Computed values

1. the gas-phase dissociative electron attachment e⁻ + MgCp(NHtBu) → MgCp⁻ + NHtBu: B2GP-PLYP-D3(BJ)//ωB97X-D3(BJ) (remark: not checked against measurements) thermochemical threshold energy at 0 K 2.38 eV